O interstitial near the a-Al<sub>2</sub>O<sub>3</sub>/β-Ga<sub>2</sub>O<sub>3</sub>(-201) interface, 4.2 Å into the β-Ga2O3 from interface 1, bonded to 2 O at charge +2, bonded to 3 Ga at charge -2 by HISS (remark: one site in one model; a metastable level in HSE06; not converged with the cell's size; the same calculation in HSE06 missed its lab check) => (-1/-2) CTL referenced to the VBM of β-Ga<sub>2</sub>O<sub>3</sub> 3.46 eV
V_O near the a-SiO<sub>2</sub>/β-Ga<sub>2</sub>O<sub>3</sub>(010) interface, 0.8 Å into the β-Ga2O3 from interface 1, at a site bonded to 2 Ga + 1 Si by r2SCAN (remark: one site in one model; a metastable level in HSE06; the same calculation in HSE06 missed its lab check) => (+1/0) CTL referenced to the VBM of β-Ga<sub>2</sub>O<sub>3</sub> 1.92 eV